Simulation summary

## cubic Laves phase Rh₂Sr
revPBE results
volume per atom: 20 A^3/atom

## tetragonal tantalum phosphide (TaP) (I4₁md, #109)
r²SCAN results
volume per atom: 16 A^3/atom